Computed values

When U2O5 (space group C2/c) is calculated with HSE06 hybrid DFT, the calculated least direct gap is 3.14 eV.
When ZnIn2SnAs4 (space group I-42m) is calculated with HSE06 hybrid DFT, the calculated least direct gap is 0.56 eV.
When CdTi2O5 (space group Cmcm) is calculated with HSE06 hybrid DFT, the calculated least direct gap is 4.41 eV, the density is 4.85 g/cm³ and the energy above competing phases is 43 meV/atom.
When ZrGd2O5 (space group C2/c) is calculated with HSE06 hybrid DFT, the calculated least direct gap is 4.72 eV and the calculated band gap with spin-orbit coupling is 4.71 eV.
We ran HSE06 hybrid DFT on hexagonal GaInO3 (space group P6_3/mmc) and found that its calculated least direct gap is 3.54 eV, its calculated band gap with spin-orbit coupling is 3.31 eV, its density is 6.73 g/cm³ and its energy above competing phases is 10 meV/atom. In the lab, GaInO3 (β-Ga2O3 type, C2/m) shows a band gap of 3.3 eV (approximate).
When CaBa2O3 (space group P-3m1) is calculated with PBE0, the calculated least direct gap is 4.54 eV, the density is 5.41 g/cm³ and the energy above competing phases is 87 meV/atom.
When NaRbO (space group P4/nmm) is calculated with HSE06 hybrid DFT, the calculated least direct gap is 3.94 eV.
When chalcopyrite AlLiTe2 is calculated with r2SCAN+rVV10, the calculated least direct gap is 2.66 eV.